{"formula": "CrVS4", "sg": "P2/m", "case": "-1.5% biaxial strain in the (001) plane", "xc": "PBE+D3(BJ)", "volume per atom [Å³ per atom]": 15.8}